Crystal; Method; Energy from the start [eV]
Si: silicon with 3 As added and 2 Si removed, in charge state +2, structure e81804; r2SCAN; -0.49